Task: estimate the PET-OMat-S (machine-learned potential) result for ordered Mg0.25Cd0.25Hg0.5Te0.375Se0.625 (space group I4mm) (remark: doubtful: the cell and its end members may not have kept one structure).
Answer: formation energy referenced to the P4mm phases of MgCdHg2Te4 and MgCdHg2Se4 36.25 meV atom⁻¹